compound & space group & case & method & electron affinity (EA) [eV] \\
\hline
C2 Ga1 Nb1 & P-3m1 & (11-20)-oriented surface, thickness t = 3.5 Å & PBEsol & 4.6 \\